First-principles data

vacancy-ordered double perovskite Rb2PdCl6 (Fm-3m) was studied in r2SCAN+rVV10, where its formation energy equals -1.5 eV per atom.

monoclinic Cu2Ta4O11 (C2/c) was studied in r2SCAN, where its formation energy equals -2.6 eV per atom.

Within r2SCAN+rVV10, trigonal ordered Rb0.5K0.5ZnSb (P-3m1) is found to have a formation energy of -0.5 eV per atom.

monoclinic NaAgTeSe3 (P2_1/m) was studied in r2SCAN+rVV10, where its formation energy equals -0.4 eV per atom.

monoclinic Ba3Cu4Zn2 (C2/m) was studied in r2SCAN, where its formation energy equals -0.1 eV per atom.

Rb2NiNp3O12 (C2/m) was studied in r2SCAN+U, where its formation energy equals -2.4 eV per atom.

TbYO2Te (P21/m) was studied in r2SCAN, where its formation energy equals -3.3 eV per atom.

Ti5Cu (Cmmm) was studied in r2SCAN, where its formation energy equals 0.0 eV per atom.

monoclinic SrGa4Sn2 (C2/c) was studied in r2SCAN, where its formation energy equals -0.2 eV per atom.

Within r2SCAN, trigonal Mg7Ag2In (P3m1) is found to have a formation energy of -0.1 eV per atom.

Within r2SCAN, rhombohedral Ba2SrBiO6 (R-3) is found to have a formation energy of -2.2 eV per atom.

monoclinic Ba12Pt2Bi5 (C2/m) was studied in r2SCAN+rVV10, where its formation energy equals -0.9 eV per atom.

Within r2SCAN+rVV10, tetragonal EuAl2Te4 (P4/nbm) is found to have a formation energy of -1.0 eV per atom.

Experimentally, MnSO4 (Cmcm) has a formation enthalpy of -254.6 kcal/mol (298 K, evaluated from literature data). orthorhombic MnSO4 (Pnma) was studied in r2SCAN+U, where its formation energy equals -1.8 eV per atom.

Within r2SCAN+U, monoclinic Mn2V3O8 (C2/m) is found to have a formation energy of -2.3 eV per atom.

Within r2SCAN, monoclinic La4Sn2N (P2_1/m) is found to have a formation energy of -1.1 eV per atom.

Within r2SCAN+rVV10, monoclinic Rb2NaUTe4 (P2/m) is found to have a formation energy of -1.1 eV per atom.

Within r2SCAN, orthorhombic Mg11Rh4In9 (Cmmm) is found to have a formation energy of -0.3 eV per atom.

Co-1212 (Sr2YCu2CoO7) was studied in r2SCAN+U, where its formation energy equals -2.2 eV per atom.

Within r2SCAN, orthorhombic K2Hg(BrO3)2(NO3)2 (Pnnm) is found to have a formation energy of -0.5 eV per atom.

Within r2SCAN+rVV10, Na2ZnHf2Se6 (C2/m) is found to have a formation energy of -1.3 eV per atom.

Within r2SCAN, cubic ZrFeCoSn (F-43m) is found to have a formation energy of -0.2 eV per atom.

Within r2SCAN, tetragonal Ca3In12Ga (P4/mmm) is found to have a formation energy of -0.3 eV per atom.

Within r2SCAN+rVV10, GeNbTe6 (C2/m) is found to have a formation energy of -0.2 eV per atom.